Relaxed structures from a DFT study of the reaction O-InEt2* + O3 → O-InEt(OOOEt)* (oxidant's insertion; following O-H* + InEt3 → O-InEt2* + C2H6; the grafted In is bonded to one O and one OH of the surface) on α-cristobalite SiO2(101) with 4.9 single silanols per nm²

They can include metastable forms and reference structures, such as a clean host or a free molecule. Learned potentials proposed many of the starting structures, and made any amorphous part.

A slab (C4H25InO64Si32), relaxed in r2SCAN+rVV10 with the first 40 atoms held:
126
Lattice="12.8567 0 0 -2.0524 12.6918 0 0 0 25" pbc="T T F"
H 7.08 2.814 6
H 3.353 5.987 6
H -0.375 9.16 6
H 8.755 12.333 6
H 1.73 0.184 6.474
H 10.859 3.357 6.474
H 7.132 6.53 6.474
H 3.405 9.703 6.474
O 5.86 1.102 7.332
O 2.133 4.275 7.332
O 11.262 7.448 7.332
O 7.535 10.621 7.332
Si 6.589 2.542 7.355
Si 2.862 5.715 7.355
Si -0.866 8.888 7.355
Si 8.264 12.061 7.355
Si 2.254 0.295 7.843
O 9.267 0.518 7.774
Si 11.383 3.467 7.843
O 5.539 3.691 7.774
Si 7.656 6.64 7.843
O 1.812 6.864 7.774
Si 3.929 9.813 7.843
O 10.941 10.037 7.774
O 0 2.816 7.898
O 9.129 5.989 7.898
O 5.402 9.162 7.898
O 1.675 12.335 7.898
Si 5.232 0.017 8.345
O 2.383 1.84 8.29
Si 1.505 3.19 8.345
O 11.512 5.013 8.29
Si 10.634 6.363 8.345
O 7.785 8.186 8.29
Si 6.907 9.536 8.345
O 4.058 11.358 8.29
O 7.806 2.577 8.414
O 4.078 5.75 8.414
O 0.351 8.923 8.414
O 9.481 12.096 8.414
Si 9.104 1.719 8.854
O 10.407 2.675 8.865
Si 5.376 4.891 8.858
O 6.681 5.845 8.865
Si 1.651 8.071 8.861
O 2.959 9.017 8.861
Si 10.777 11.238 8.853
O -0.777 12.193 8.863
O 5.281 0.648 9.824
O 1.515 3.826 9.826
O 10.644 6.988 9.832
O 6.95 10.177 9.819
O 10.551 10.666 10.346
O 8.907 1.15 10.356
O 5.174 4.339 10.367
O 1.462 7.563 10.386
Si 4.555 0.379 11.235
O 0.016 2.186 11.238
O 5.485 8.478 11.199
Si 6.254 9.906 11.237
O 1.704 11.67 11.17
Si 0.832 3.588 11.264
O 9.171 5.332 11.256
Si 9.962 6.748 11.269
O 3.561 1.619 11.522
O 5.211 11.101 11.542
O -0.159 4.818 11.598
O 8.945 7.962 11.595
Si 9.351 1.349 11.902
Si 5.603 4.523 11.92
Si 1.89 7.797 11.937
Si 11.031 10.876 11.88
O -0.361 10.265 12.104
O 10.824 0.761 12.174
O 7.085 3.946 12.181
O 3.368 7.198 12.202
O 9.435 2.909 12.304
O 5.687 6.085 12.334
O -1.717 12.446 12.252
O 5.707 0.373 12.385
Si 12.377 1.137 12.381
O 1.989 3.573 12.393
Si 8.636 4.307 12.402
O 11.114 6.772 12.405
Si 4.93 7.506 12.382
O 1.987 9.344 12.381
O 7.388 9.947 12.388
Si 1.158 10.752 12.421
Si 3.302 2.679 12.719
Si 8.716 9.087 12.739
Si 4.984 12.214 12.691
O 8.296 0.522 12.822
O 4.561 3.695 12.845
Si -0.401 5.933 12.751
O 0.844 6.956 12.847
O 9.976 10.091 12.832
O -0.227 1.821 13.841
O 5.228 8.276 13.8
O 1.349 11.597 13.758
O 8.878 5.004 13.858
H 3.133 0.878 14.014
O 2.965 1.84 14.071
H 6.14 8.203 14.123
H 4.989 10.438 14.055
O 4.709 11.369 14.094
H 0.686 1.769 14.16
H 9.786 4.965 14.19
O -0.729 5.193 14.166
O 8.351 8.359 14.153
H -0.377 4.305 14.293
H 8.716 7.48 14.307
H 5.768 1.71 14.636
H 0.513 8.979 14.888
H 3.043 8.686 15.006
In 2.658 11.32 15.412
H 7.033 0.974 15.617
C 6.051 1.45 15.657
C 1.028 8.753 15.823
C 2.49 9.201 15.793
H 0.949 7.672 15.976
H 6.171 2.392 16.2
C 5.009 0.561 16.331
H 4.036 1.057 16.355
H 0.467 9.237 16.626
H 2.991 8.97 16.735
H 5.288 0.362 17.369

A slab (C4H25InO64Si32), relaxed in r2SCAN+rVV10 with the first 40 atoms held:
126
Lattice="12.8567 0 0 -2.0524 12.6918 0 0 0 25" pbc="T T F"
H 7.08 2.814 6
H 3.353 5.987 6
H -0.375 9.16 6
H 8.755 12.333 6
H 1.73 0.184 6.474
H 10.859 3.357 6.474
H 7.132 6.53 6.474
H 3.405 9.703 6.474
O 5.86 1.102 7.332
O 2.133 4.275 7.332
O 11.262 7.448 7.332
O 7.535 10.621 7.332
Si 6.589 2.542 7.355
Si 2.862 5.715 7.355
Si -0.866 8.888 7.355
Si 8.264 12.061 7.355
Si 2.254 0.295 7.843
O 9.267 0.518 7.774
Si 11.383 3.467 7.843
O 5.539 3.691 7.774
Si 7.656 6.64 7.843
O 1.812 6.864 7.774
Si 3.929 9.813 7.843
O 10.941 10.037 7.774
O 0 2.816 7.898
O 9.129 5.989 7.898
O 5.402 9.162 7.898
O 1.675 12.335 7.898
Si 5.232 0.017 8.345
O 2.383 1.84 8.29
Si 1.505 3.19 8.345
O 11.512 5.013 8.29
Si 10.634 6.363 8.345
O 7.785 8.186 8.29
Si 6.907 9.536 8.345
O 4.058 11.358 8.29
O 7.806 2.577 8.414
O 4.078 5.75 8.414
O 0.351 8.923 8.414
O 9.481 12.096 8.414
Si 9.105 1.719 8.853
O 10.406 2.675 8.865
Si 5.376 4.891 8.858
O 6.681 5.845 8.865
Si 1.651 8.07 8.861
O 2.959 9.017 8.861
Si 10.778 11.237 8.852
O -0.777 12.193 8.863
O 5.282 0.647 9.824
O 1.513 3.829 9.826
O 10.641 6.992 9.83
O 6.946 10.177 9.82
O 10.554 10.662 10.343
O 8.912 1.147 10.354
O 5.176 4.335 10.366
O 1.462 7.56 10.385
Si 4.556 0.385 11.237
O 0.014 2.198 11.246
O 5.48 8.486 11.204
Si 6.251 9.912 11.239
O 1.704 11.678 11.183
Si 0.833 3.598 11.265
O 9.163 5.345 11.258
Si 9.959 6.759 11.267
O 3.563 1.627 11.518
O 5.212 11.112 11.547
O -0.153 4.832 11.6
O 8.945 7.975 11.594
Si 9.359 1.355 11.897
Si 5.607 4.523 11.919
Si 1.892 7.798 11.935
Si 11.036 10.879 11.875
O -0.357 10.266 12.105
O 10.829 0.764 12.177
O 7.088 3.945 12.182
O 3.367 7.193 12.2
O -1.709 12.451 12.234
O 9.446 2.918 12.285
O 5.69 6.086 12.325
O 5.708 0.384 12.389
Si 12.382 1.139 12.382
O 1.993 3.582 12.392
Si 8.64 4.311 12.4
O 11.111 6.782 12.403
Si 4.929 7.505 12.382
O 1.995 9.346 12.372
O 7.386 9.955 12.39
Si 1.161 10.75 12.428
Si 3.303 2.685 12.716
Si 8.717 9.1 12.739
Si 4.99 12.229 12.691
O 8.299 0.539 12.82
O 4.564 3.698 12.846
Si -0.404 5.946 12.751
O 9.977 10.104 12.831
O 0.842 6.969 12.852
O -0.215 1.804 13.848
O 5.226 8.264 13.805
O 1.352 11.581 13.774
O 8.886 4.995 13.86
H 3.133 0.882 14.014
O 2.96 1.843 14.065
H 6.136 8.184 14.13
H 5.006 10.468 14.074
O 4.725 11.398 14.103
H 0.701 1.759 14.157
H 9.796 4.956 14.186
O -0.745 5.213 14.167
O 8.355 8.376 14.156
H -0.345 4.352 14.332
H 8.75 7.514 14.33
H 5.783 1.728 14.646
H 2.881 8.731 14.877
In 2.679 11.347 15.417
H 7.022 1.01 15.672
C 6.038 1.482 15.678
C 2.738 9.231 15.835
H 6.138 2.432 16.213
H 1.74 8.955 16.188
C 4.979 0.596 16.334
H 4.005 1.088 16.325
H 4.813 9.079 16.494
C 3.811 8.813 16.837
H 3.808 7.731 16.997
H 5.232 0.408 17.38
H 3.667 9.286 17.812

A slab (C4H25InO64Si32), relaxed in r2SCAN+rVV10 with the first 40 atoms held:
126
Lattice="12.8567 0 0 -2.0524 12.6918 0 0 0 25" pbc="T T F"
H 7.08 2.814 6
H 3.353 5.987 6
H -0.375 9.16 6
H 8.755 12.333 6
H 1.73 0.184 6.474
H 10.859 3.357 6.474
H 7.132 6.53 6.474
H 3.405 9.703 6.474
O 5.86 1.102 7.332
O 2.133 4.275 7.332
O 11.262 7.448 7.332
O 7.535 10.621 7.332
Si 6.589 2.542 7.355
Si 2.862 5.715 7.355
Si -0.866 8.888 7.355
Si 8.264 12.061 7.355
Si 2.254 0.295 7.843
O 9.267 0.518 7.774
Si 11.383 3.467 7.843
O 5.539 3.691 7.774
Si 7.656 6.64 7.843
O 1.812 6.864 7.774
Si 3.929 9.813 7.843
O 10.941 10.037 7.774
O 0 2.816 7.898
O 9.129 5.989 7.898
O 5.402 9.162 7.898
O 1.675 12.335 7.898
Si 5.232 0.017 8.345
O 2.383 1.84 8.29
Si 1.505 3.19 8.345
O 11.512 5.013 8.29
Si 10.634 6.363 8.345
O 7.785 8.186 8.29
Si 6.907 9.536 8.345
O 4.058 11.358 8.29
O 7.806 2.577 8.414
O 4.078 5.75 8.414
O 0.351 8.923 8.414
O 9.481 12.096 8.414
Si 5.378 4.89 8.848
Si 9.102 1.717 8.863
O 10.406 2.673 8.863
O 6.679 5.849 8.865
Si 1.655 8.066 8.856
O 2.953 9.023 8.862
Si 10.781 11.239 8.855
O -0.776 12.195 8.863
O 5.244 0.701 9.797
O 1.504 3.826 9.828
O 10.664 6.999 9.824
O 6.906 10.187 9.818
O 5.178 4.308 10.342
O 8.9 1.164 10.37
O 1.509 7.496 10.366
O 10.597 10.674 10.36
Si 4.546 0.484 11.228
O 9.153 5.373 11.241
Si 9.955 6.782 11.248
O 1.684 11.767 11.187
O -0.025 2.231 11.264
Si 0.805 3.624 11.264
O 5.389 8.605 11.264
Si 6.203 10.016 11.255
O 3.524 1.702 11.531
O 8.946 8.014 11.524
O -0.175 4.872 11.573
O 5.217 11.241 11.565
Si 9.307 1.374 11.929
Si 5.613 4.555 11.88
Si 1.904 7.777 11.915
Si 11.027 10.919 11.905
O 10.785 0.786 12.205
O 7.082 3.977 12.182
O 5.72 6.139 12.191
O 2.003 9.354 12.223
O -0.35 10.36 12.211
O 9.437 2.95 12.286
O 3.369 7.207 12.307
O -1.755 12.49 12.263
O 5.692 0.52 12.353
Si 12.331 1.179 12.403
O 1.952 3.635 12.406
Si 8.635 4.341 12.39
O 11.091 6.814 12.402
Si 4.94 7.528 12.381
O 7.38 9.985 12.37
Si 1.205 10.752 12.364
Si 3.29 2.775 12.722
Si -0.422 5.972 12.738
Si 8.701 9.113 12.688
O 4.54 3.802 12.828
O 0.822 7.003 12.837
O 9.97 10.104 12.831
Si 4.911 12.286 12.796
O 8.25 0.604 12.874
O 8.878 5.058 13.839
O 1.525 11.464 13.794
O -0.263 1.857 13.865
O 5.384 8.137 13.859
H 6.352 8.097 14.009
H 2.479 11.499 14.013
O 2.972 2.002 14.118
O -0.746 5.228 14.15
O 8.315 8.31 14.065
O 4.48 11.516 14.112
H 3.323 1.109 14.222
H 0.649 1.809 14.183
H 9.779 4.993 14.186
H 8.705 7.435 14.188
H -0.378 4.348 14.287
H 7.609 11.255 14.606
H 2.212 9.189 14.842
H 3.291 6.938 15.269
In 4.744 9.883 15.431
C 2.795 9.009 15.746
C 7.433 11.407 15.672
H 6.878 12.342 15.762
C 2.841 7.518 16.077
H 8.409 11.553 16.146
H 1.834 7.119 16.235
H 7.259 9.311 16.223
C 6.685 10.236 16.305
H 2.304 9.573 16.544
H 3.418 7.313 16.983
H 6.521 10.409 17.372

A slab (C4H25InO64Si32), relaxed in r2SCAN+rVV10 with the first 40 atoms held:
126
Lattice="12.8567 0 0 -2.0524 12.6918 0 0 0 25" pbc="T T F"
H 7.08 2.814 6
H 3.353 5.987 6
H -0.375 9.16 6
H 8.755 12.333 6
H 1.73 0.184 6.474
H 10.859 3.357 6.474
H 7.132 6.53 6.474
H 3.405 9.703 6.474
O 5.86 1.102 7.332
O 2.133 4.275 7.332
O 11.262 7.448 7.332
O 7.535 10.621 7.332
Si 6.589 2.542 7.355
Si 2.862 5.715 7.355
Si -0.866 8.888 7.355
Si 8.264 12.061 7.355
Si 2.254 0.294 7.843
O 9.266 0.518 7.774
Si 11.383 3.467 7.843
O 5.539 3.691 7.774
Si 7.656 6.64 7.843
O 1.812 6.864 7.774
Si 3.929 9.813 7.843
O 10.942 10.037 7.774
O 0 2.816 7.898
O 9.129 5.989 7.898
O 5.402 9.162 7.898
O 1.675 12.335 7.898
Si 5.232 0.017 8.345
O 2.383 1.84 8.29
Si 1.505 3.19 8.345
O 11.512 5.013 8.29
Si 10.634 6.363 8.345
O 7.785 8.186 8.29
Si 6.907 9.536 8.345
O 4.058 11.358 8.29
O 7.806 2.577 8.414
O 4.078 5.75 8.414
O 0.351 8.923 8.414
O 9.48 12.096 8.414
Si 9.105 1.719 8.854
O 10.406 2.675 8.865
Si 5.376 4.891 8.859
O 6.681 5.845 8.865
Si 1.651 8.071 8.862
O 2.959 9.017 8.861
Si 10.777 11.237 8.852
O -0.777 12.193 8.863
O 5.284 0.65 9.822
O 1.513 3.827 9.827
O 10.641 6.989 9.832
O 6.949 10.179 9.818
O 10.551 10.662 10.343
O 8.91 1.146 10.356
O 5.174 4.339 10.368
O 1.465 7.564 10.387
Si 4.554 0.386 11.233
O 0.007 2.198 11.245
O 5.486 8.482 11.2
Si 6.252 9.911 11.237
O 1.7 11.679 11.168
Si 0.83 3.595 11.266
O 9.167 5.34 11.262
Si 9.96 6.755 11.271
O 3.562 1.627 11.515
O 5.209 11.106 11.542
O -0.153 4.831 11.6
O 8.946 7.971 11.597
Si 9.352 1.349 11.901
Si 5.604 4.525 11.921
Si 1.893 7.804 11.937
Si 11.033 10.879 11.876
O -0.36 10.267 12.103
O 10.824 0.761 12.18
O 7.085 3.946 12.181
O 3.369 7.203 12.206
O -1.713 12.451 12.235
O 9.437 2.911 12.294
O 5.688 6.087 12.331
O 5.705 0.378 12.385
Si 12.377 1.139 12.382
O 1.989 3.576 12.394
Si 8.636 4.308 12.404
O 11.113 6.779 12.406
Si 4.932 7.509 12.384
O 1.992 9.353 12.375
O 7.387 9.955 12.387
Si 1.158 10.758 12.419
Si 3.302 2.682 12.717
Si 8.716 9.098 12.739
Si 4.982 12.218 12.691
O 8.294 0.526 12.821
O 4.56 3.699 12.847
Si -0.4 5.945 12.753
O 0.844 6.97 12.849
O 9.977 10.101 12.832
O -0.219 1.806 13.847
O 5.234 8.276 13.802
O 1.348 11.602 13.757
O 8.88 4.993 13.864
H 3.132 0.873 14.005
O 2.964 1.836 14.064
H 6.147 8.205 14.122
H 4.99 10.445 14.059
O 4.706 11.376 14.094
H 0.698 1.76 14.156
H 9.788 4.953 14.194
O -0.73 5.21 14.17
O 8.348 8.376 14.155
H -0.344 4.342 14.322
H 8.742 7.515 14.334
H 5.803 1.681 14.641
H 0.48 9.021 14.919
H 3.017 8.694 14.952
In 2.653 11.319 15.414
H 7.035 0.966 15.679
C 6.052 1.441 15.676
C 1.026 8.752 15.826
C 2.489 9.193 15.766
H 0.945 7.667 15.935
H 6.152 2.394 16.205
C 4.988 0.563 16.332
H 4.018 1.063 16.323
H 3.015 8.939 16.688
H 0.496 9.204 16.668
H 5.239 0.373 17.379

A slab (C4H25InO67Si32), relaxed in r2SCAN+rVV10 with the first 40 atoms held:
129
Lattice="12.8567 0 0 -2.0524 12.6918 0 0 0 25" pbc="T T F"
H 7.08 2.814 6
H 3.353 5.987 6
H -0.375 9.16 6
H 8.755 12.333 6
H 1.73 0.184 6.474
H 10.859 3.357 6.474
H 7.132 6.53 6.474
H 3.405 9.703 6.474
O 5.86 1.102 7.332
O 2.133 4.275 7.332
O 11.262 7.448 7.332
O 7.535 10.621 7.332
Si 6.589 2.542 7.355
Si 2.862 5.715 7.355
Si -0.866 8.888 7.355
Si 8.264 12.061 7.355
Si 2.254 0.294 7.843
O 9.266 0.518 7.774
Si 11.383 3.467 7.843
O 5.539 3.691 7.774
Si 7.656 6.64 7.843
O 1.812 6.864 7.774
Si 3.929 9.813 7.843
O 10.942 10.037 7.774
O 0 2.816 7.898
O 9.129 5.989 7.898
O 5.402 9.162 7.898
O 1.675 12.335 7.898
Si 5.232 0.017 8.345
O 2.383 1.84 8.29
Si 1.505 3.19 8.345
O 11.512 5.013 8.29
Si 10.634 6.363 8.345
O 7.785 8.186 8.29
Si 6.907 9.536 8.345
O 4.058 11.358 8.29
O 7.806 2.577 8.414
O 4.078 5.75 8.414
O 0.351 8.923 8.414
O 9.48 12.096 8.414
Si 5.38 4.895 8.849
Si 9.105 1.719 8.852
O 10.408 2.673 8.865
O 6.682 5.849 8.864
Si 1.65 8.066 8.858
O 2.955 9.018 8.862
Si 10.775 11.237 8.853
O -0.777 12.191 8.865
O 5.259 0.633 9.839
O 1.526 3.804 9.837
O 10.665 7.007 9.822
O 6.941 10.186 9.817
O 8.899 1.151 10.349
O 10.529 10.665 10.341
O 5.205 4.334 10.355
O 1.464 7.503 10.362
O 9.244 5.316 11.231
O 5.47 8.52 11.21
Si 6.263 9.933 11.25
Si 4.595 0.384 11.289
O 0.063 2.161 11.294
Si 0.862 3.566 11.283
Si 10.001 6.748 11.263
O 1.727 11.686 11.264
O 3.615 1.631 11.62
O -0.141 4.787 11.612
O 8.96 7.933 11.602
O 5.244 11.139 11.581
Si 9.393 1.339 11.879
Si 5.695 4.56 11.882
Si 1.927 7.729 11.901
Si 11.051 10.83 11.865
O -0.341 10.189 12.002
O 10.857 0.701 12.085
O 7.161 3.946 12.139
O 3.404 7.118 12.148
O 9.528 2.901 12.275
O 5.791 6.124 12.268
O 2.033 9.284 12.301
O -1.685 12.39 12.281
O 5.747 0.388 12.432
Si 12.398 1.079 12.39
O 2.033 3.588 12.406
Si 8.716 4.291 12.377
O 11.159 6.776 12.394
Si 4.951 7.5 12.363
O 7.419 9.936 12.38
Si 1.162 10.657 12.407
Si 3.389 2.771 12.736
Si 8.731 9.064 12.742
O 8.335 0.575 12.833
O 4.646 3.775 12.831
Si -0.376 5.915 12.752
O 0.891 6.913 12.848
O 10.011 10.044 12.833
Si 5.039 12.235 12.758
O -0.227 1.762 13.849
O 8.943 4.986 13.836
O 5.18 8.218 13.815
O 1.251 11.312 13.838
H 6.094 8.212 14.137
H 4.872 10.511 14.15
O 3.199 2.058 14.201
H 9.852 4.961 14.167
O -0.723 5.182 14.168
O 8.359 8.342 14.156
O 4.854 11.476 14.184
H -0.383 4.289 14.295
H 8.714 7.459 14.307
H 0.18 1.197 14.536
H 2.331 2.188 14.601
H 2.708 9.032 14.814
H 5.813 2.203 14.914
In 1.649 12.443 15.425
O 1.502 0.453 15.53
H 6.874 0.919 15.505
C 6.145 1.67 15.806
H 1.259 8.983 15.834
C 2.347 9.064 15.841
H 2.732 8.163 16.342
H 6.665 2.395 16.44
H 3.817 10.648 16.387
O -0.937 12.285 16.523
C 4.984 1.049 16.568
C 2.813 10.274 16.555
H 4.286 1.808 16.93
O 0.078 11.53 16.892
H 5.322 0.465 17.425
H 2.354 10.541 17.502

A slab (C4H25InO67Si32), relaxed in r2SCAN+rVV10 with the first 40 atoms held:
129
Lattice="12.8567 0 0 -2.0524 12.6918 0 0 0 25" pbc="T T F"
H 7.08 2.814 6
H 3.353 5.987 6
H -0.375 9.16 6
H 8.755 12.333 6
H 1.73 0.184 6.474
H 10.859 3.357 6.474
H 7.132 6.53 6.474
H 3.405 9.703 6.474
O 5.86 1.102 7.332
O 2.133 4.275 7.332
O 11.262 7.448 7.332
O 7.535 10.621 7.332
Si 6.589 2.542 7.355
Si 2.862 5.715 7.355
Si -0.866 8.888 7.355
Si 8.264 12.061 7.355
Si 2.254 0.294 7.843
O 9.266 0.518 7.774
Si 11.383 3.467 7.843
O 5.539 3.691 7.774
Si 7.656 6.64 7.843
O 1.812 6.864 7.774
Si 3.929 9.813 7.843
O 10.942 10.037 7.774
O 0 2.816 7.898
O 9.129 5.989 7.898
O 5.402 9.162 7.898
O 1.675 12.335 7.898
Si 5.232 0.017 8.345
O 2.383 1.84 8.29
Si 1.505 3.19 8.345
O 11.512 5.013 8.29
Si 10.634 6.363 8.345
O 7.785 8.186 8.29
Si 6.907 9.536 8.345
O 4.058 11.358 8.29
O 7.806 2.577 8.414
O 4.078 5.75 8.414
O 0.351 8.923 8.414
O 9.48 12.096 8.414
Si 9.103 1.719 8.851
O 10.408 2.672 8.864
Si 5.378 4.893 8.853
O 6.681 5.848 8.864
Si 1.65 8.069 8.858
O 2.957 9.016 8.864
Si 10.774 11.239 8.853
O -0.773 12.186 8.866
O 5.281 0.625 9.835
O 1.549 3.8 9.836
O 10.675 6.996 9.827
O 6.932 10.171 9.826
O 8.885 1.156 10.347
O 10.515 10.689 10.349
O 5.188 4.334 10.357
O 1.449 7.543 10.377
O 0.103 2.102 11.242
O 9.231 5.289 11.206
O 5.487 8.486 11.229
O 1.775 11.633 11.242
Si 4.616 0.357 11.277
Si 0.898 3.514 11.28
Si 10.006 6.71 11.261
Si 6.27 9.906 11.268
O 3.6 1.578 11.577
O -0.13 4.722 11.602
O 8.973 7.898 11.61
O 5.25 11.1 11.626
Si 9.385 1.337 11.875
Si 5.659 4.527 11.895
Si 1.904 7.724 11.922
Si 11.028 10.834 11.876
O -0.356 10.197 11.993
O 10.857 0.707 12.051
O 7.139 3.931 12.126
O 3.387 7.13 12.147
O 9.513 2.896 12.289
O 5.752 6.089 12.305
O -1.708 12.379 12.349
O 5.764 0.372 12.416
Si 12.39 1.086 12.377
O 2.049 3.523 12.414
Si 8.69 4.28 12.361
O 11.162 6.703 12.397
Si 4.938 7.479 12.38
O 1.972 9.263 12.418
O 7.434 9.897 12.391
Si 1.145 10.669 12.394
Si -0.368 5.84 12.741
O 8.346 0.56 12.834
Si 3.391 2.676 12.753
O 4.621 3.724 12.834
O 0.881 6.864 12.845
Si 8.743 9.022 12.754
O 10.018 10.011 12.841
Si 5.047 12.223 12.783
O 12.554 1.837 13.811
O 8.912 5.007 13.811
O 5.143 8.197 13.836
O 1.207 11.465 13.779
H 3.238 0.927 14.052
O 3.219 1.89 14.162
H -0.404 4.167 14.221
H 9.809 4.939 14.164
O -0.678 5.093 14.161
H 8.656 7.351 14.232
H 6.052 8.202 14.169
O 8.406 8.281 14.167
H 4.851 10.545 14.223
O 4.88 11.508 14.229
H 0.284 1.418 14.465
H -0.71 8.408 14.659
H 1.779 8.748 15.001
O 1.169 0.18 15.589
H -0.141 7.026 15.583
C -0.261 8.12 15.612
In 0.722 11.19 15.731
O -1.903 11.996 15.672
C 1.07 8.734 15.827
O -1.448 10.736 15.772
H 5.351 0.347 15.925
H -0.963 8.342 16.416
H 4.041 1.238 16.702
H 1.516 8.673 16.815
C 4.783 0.452 16.85
C 2.105 11.826 17.28
H 2.838 11.027 17.386
H 5.48 0.799 17.621
H 1.528 11.902 18.203

A slab (C4H25InO67Si32), relaxed in r2SCAN+rVV10 with the first 40 atoms held:
129
Lattice="12.8567 0 0 -2.0524 12.6918 0 0 0 25" pbc="T T F"
H 7.08 2.814 6
H 3.353 5.987 6
H -0.375 9.16 6
H 8.755 12.333 6
H 1.73 0.184 6.474
H 10.859 3.357 6.474
H 7.132 6.53 6.474
H 3.405 9.703 6.474
O 5.86 1.102 7.332
O 2.133 4.275 7.332
O 11.262 7.448 7.332
O 7.535 10.621 7.332
Si 6.589 2.542 7.355
Si 2.862 5.715 7.355
Si -0.866 8.888 7.355
Si 8.264 12.061 7.355
Si 2.254 0.294 7.843
O 9.266 0.518 7.774
Si 11.383 3.467 7.843
O 5.539 3.691 7.774
Si 7.656 6.64 7.843
O 1.812 6.864 7.774
Si 3.929 9.813 7.843
O 10.942 10.037 7.774
O 0 2.816 7.898
O 9.129 5.989 7.898
O 5.402 9.162 7.898
O 1.675 12.335 7.898
Si 5.232 0.017 8.345
O 2.383 1.84 8.29
Si 1.505 3.19 8.345
O 11.512 5.013 8.29
Si 10.634 6.363 8.345
O 7.785 8.186 8.29
Si 6.907 9.536 8.345
O 4.058 11.358 8.29
O 7.806 2.577 8.414
O 4.078 5.75 8.414
O 0.351 8.923 8.414
O 9.48 12.096 8.414
Si 9.103 1.719 8.851
O 10.408 2.672 8.864
Si 5.379 4.892 8.854
O 6.681 5.847 8.864
Si 1.651 8.07 8.857
O 2.958 9.016 8.864
Si 10.773 11.238 8.851
O -0.774 12.187 8.866
O 5.293 0.637 9.828
O 1.537 3.792 9.842
O 10.67 6.994 9.829
O 6.934 10.175 9.824
O 8.884 1.151 10.345
O 10.513 10.678 10.343
O 5.189 4.335 10.359
O 1.456 7.548 10.378
O 9.242 5.286 11.219
O 5.502 8.481 11.228
O 1.774 11.641 11.203
Si 4.617 0.363 11.263
O 0.083 2.119 11.275
Si 0.895 3.52 11.294
Si 10.009 6.711 11.267
Si 6.274 9.908 11.265
O 3.599 1.584 11.558
O -0.115 4.74 11.626
O 8.971 7.895 11.62
O 5.244 11.093 11.622
Si 9.382 1.324 11.875
Si 5.662 4.523 11.897
Si 1.914 7.742 11.92
Si 11.035 10.829 11.867
O -0.346 10.198 11.975
O 10.851 0.689 12.052
O 7.144 3.929 12.126
O 3.394 7.145 12.155
O 9.513 2.883 12.289
O 5.751 6.084 12.312
O -1.702 12.375 12.326
O 5.758 0.37 12.409
Si 12.382 1.073 12.387
O 2.054 3.52 12.422
Si 8.696 4.271 12.368
O 11.166 6.716 12.401
Si 4.95 7.481 12.382
O 1.989 9.285 12.404
O 7.44 9.912 12.385
Si 1.151 10.685 12.367
Si 3.397 2.667 12.748
O 8.34 0.547 12.832
O 4.628 3.715 12.837
Si -0.359 5.867 12.756
O 0.888 6.895 12.849
Si 8.744 9.032 12.754
O 10.027 10.01 12.838
Si 5.034 12.216 12.778
O 1.219 11.508 13.735
O 12.55 1.781 13.841
O 8.917 4.984 13.822
O 5.167 8.203 13.836
H 3.204 0.893 13.987
O 3.238 1.851 14.143
H 9.815 4.927 14.174
O -0.662 5.146 14.189
H 6.079 8.196 14.162
O 8.384 8.314 14.173
H 4.911 10.529 14.212
O 4.842 11.491 14.218
H -0.36 4.233 14.279
H 8.693 7.408 14.288
H 0.211 1.294 14.505
H 2.272 9.028 14.923
H -0.159 8.283 14.983
O 1.134 0.018 15.578
O -1.8 11.692 15.606
In 0.913 11.276 15.725
H 0.772 7.031 15.773
C 0.481 8.09 15.845
C 1.704 8.928 15.846
O -1.172 10.515 15.763
H 4.027 1.471 16.568
H -0.105 8.203 16.758
H 2.292 8.995 16.757
H 3.189 11.94 16.898
C 2.18 12.11 17.275
C 3.921 0.892 17.485
H 2.908 1.046 17.859
H 4.613 1.313 18.223
H 2.031 11.51 18.172
